First-principles data

Crystal; Space group; System; Functional; Result
LiVCoAl; F-43m; -1.2% biaxial strain in the (001) plane; HSE06; "density 5.268 g/cm^3; mean nearest-neighbour (NN) spacing 2.451 Å; shortest Co nearest-neighbour distance 2.451 Å; distance from cobalt to the furthest atom in its first coordination sphere 2.451 Å; perpendicular strain ε_⊥ along the (001) normal 0.911 %"
Ti3C; R-3c; -; r²SCAN; "density 4.491 g/cm^3; mean nearest-neighbour (NN) spacing 2.110 Å; unit-cell parameter a 5.209 Å; length of lattice vector c 14.69 Å; average nearest-neighbor distance at the 6-coordinate C site 2.110 Å"
Mg3In2Se6; R3; -; PBEsol; "density 4.249 g/cm^3; mean nearest-neighbour (NN) spacing 2.558 Å; unit-cell parameter a 7.225 Å; length of lattice vector c 20.13 Å; mean bond length at the Mg site for 4-fold coordination 2.571 Å"
TaNiSi4; R-3m; -; r²SCAN; "density 6.616 g/cm^3; mean nearest-neighbour (NN) spacing 2.348 Å; unit-cell parameter a 3.680 Å; length of lattice vector c 22.60 Å; average nearest-neighbor distance at the 8-coordinate Ta site 2.644 Å"